When the reaction cyclo[CH2CH2CH2CH2CHCH]* → cyclo[CH2CH2CH2CHCHCH]* + H* on Si-terminated hexagonal MoSi2(10-11) is calculated with optB88-vdW//rev-vdW-DF2 (remark: the same calculation in rev-vdW-DF2 missed its lab check), the activation barrier from the adsorbed reactant is 1.54 eV and the energy of the transition state relative to the gas-phase reactant is 0.15 eV.

We ran HSE06 on interstitial hydrogen near the interface of SiO2 with Si0.5Ge0.5(001) pseudomorphically strained to Si (distance to interface 2 = 1.1 Å, in a-SiO2, CN(O) = 1 at q = +1, CN(Si) = 1 at q = -1) (remark: one site in one model) and found that its net spin moment (charge state -1) is 0.00 μB, its length of the H atom's shortest bond, to Si (charge state -1) is 1.508 Å and its intrinsic atomic orbital (IAO) charge of the H atom (charge state -1) is -0.23 e.

When an O atom (in CHO2; bonded to C, and to Sn of the surface; one of 2 alike) of reacted HCOOH (split into CHO2 (on Sn) and H (on O)) on bare rutile SnO2(110) (coverage 0.78 per nm²) is calculated with r²SCAN on r²SCAN+rVV10 geometries (remark: other products may be lower), the Bader charge of O (ground state) is -1.21 e, the Bader charge of O (with the core hole, counting its charge) is -0.71 e and the adsorbate's gain of Bader electrons with the core hole (which overstates the charge transfer) is 0.25.

When a La–Ta defect pair (La_Zr–Ta_Hf) in ordered Hf0.5Zr0.5O2 in Pc (polar orthorhombic phase, Hf and Zr in alternate (001) planes, charge -1, spin 1/2, about C1 symmetry, nucleus: Ta with 7 O at 1.93 to 2.30 Å, part of the defect and with the most spin) is calculated with DD-PBE0 on HSE06 geometries, the net spin on the atom (in its Voronoi cell) is 0.673 electrons.

We ran RPBE//rev-vdW-DF2 on the transfer of one hydrogen atom from SiH2I2* to the surface, leaving SiHI2*, on I-modified CoSi(100) (Co/Si-terminated, 5.1 preadsorbed I/nm²) (1.17 nm² surface supercell) (remark: it may split as it lands; the layer rearranges into a higher form than its reference, and a lower one may exist; the search may have missed a lower arrangement of the layer; the reactant is unbound in this method, so this means little) and found that its activation barrier from the adsorbed reactant is 1.62 eV.

When a single Ag adatom on W(211) is calculated with r²SCAN+rVV10 (remark: this method missed its lab check on barriers; the slab's magnetism may be an artefact), the hopping diffusion barrier in the easiest direction is 0.248 eV.

When SiH3Cl* → SiH2Cl* + H* on Cl-precovered, Si-terminated tetragonal WSi2(112) (8.0 Cl/nm²) (1.24 nm² surface supercell) is calculated with optB88-vdW//rev-vdW-DF2 (remark: the same calculation in rev-vdW-DF2 missed its lab check on clean surfaces' barriers; the surface itself rearranges; the layer has a lower arrangement that the search missed; the layer rearranges into a higher form than its reference, and a lower one may exist; may include a further rebuilding of the surface), the activation barrier from the adsorbed reactant is 1.42 eV.

We ran RPBE on tantalum cluster (n = 6) on a bare ZrN(100) substrate (most stable cluster geometry obtained, surface reaction not included) (remark: the same calculation in r2SCAN+rVV10 missed its lab check; a larger cell may hold a lower, longer shape; the program warned about an electronic state) and found that its energy to detach one atom as an isolated adatom is 2.19 eV.

We ran DD-PBE0 on HSE06 geometries on a Sr–Ta defect pair (Sr_Hf–Ta_Hf) in polar orthorhombic hafnium dioxide in Pca21 (charge 0, spin 1/2, about C1 symmetry, nucleus: Sr with 8 O at 2.31 to 3.05 Å, part of the defect, 2.32 Å from the atom with the most spin) (remark: this charge is never the stable one; the electron may be partly the host's own; the isotropic part lacks core polarization) and found that its isotropic ⁸⁷Sr hyperfine coupling a is -18.9 MHz and its axial ⁸⁷Sr hyperfine coupling b (A∥ = a + 2b) is -7.11 MHz.

When near-interfacial V_O defect with one F atom added, a-La2O3 on a-SiO2 (z = 0.5 Å into amorphous La2O3, with z = 0 at interface 1) is calculated with HISS (remark: one site in one model; not checked against measurements), the passivation reaction energy (negative if exothermic) exchanging atoms with F2 molecules (Fermi level at mid-gap of amorphous La2O3) is -6.27 eV and the passivation reaction energy (negative if exothermic) from HF, releasing 1/2 H2 (Fermi level at mid-gap of amorphous La2O3) is -3.23 eV.

When a C atom (bonded to 2 C and 2 Co) of intact adsorbed dicobalt hexacarbonyl tert-butylacetylene on hydroxylated monoclinic ZrO2(-111), with 4.5 bridging OH per nm² (coverage 0.75 per nm²) is calculated with r²SCAN ΔSCF on r²SCAN+rVV10 geometries (remark: its lab check passed, but had no case like this; at best metastable, as a reacted form is lower; less sure, as electrons probably drifted into a level that the hole pulls down), the core-level C 1s binding energy (from the vacuum level of the adsorbate-free surface, calibrated to one measured line) is 289.64 eV.

We ran r²SCAN + defect scattering theory on interstitial O next to a vacancy of Nb in Al3Nb in I4/mmm (D022 structure) (remark: not checked against measurements; only the initial slope, as a whole at.% may add far less) and found that its residual resistivity in the dilute limit (averaged over directions) is 98.8 μΩ cm per at.%, its residual resistivity in the dilute limit (along a) is 114 μΩ cm per at.% and its residual resistivity in the dilute limit (along c) is 68.6 μΩ cm per at.%.